{"formula": "interstitial H in amorphous InGaZnO4 (cooled at 3 K/ps)", "case": "168-atom sample no. 3", "xc": "HSE06 (relaxed in HSE06) + transition-state theory with r²SCAN prefactors", "remark": "a learned potential made the glass; the activation energy is too high, to judge by measurements", "log D (base 10, D in cm²/s) for the +1 charge state at 100 °C": -16.8, "log D (base 10, D in cm²/s) for the +1 charge state at 200 °C": -13.7, "log D (base 10, D in cm²/s) for the +1 charge state at 300 °C": -11.7, "log D (base 10, D in cm²/s) for the +1 charge state at 400 °C": -10.2}